{"compound": "RuWO6", "space_group": "P4/m", "method": "r²SCAN+rVV10", "heat of formation [eV/atom]": -1.51}
{"compound": "TiNb2Fe2Ru2Ga", "space_group": "P-4m2", "method": "DFT-PBEsol", "heat of formation [eV/atom]": -0.34}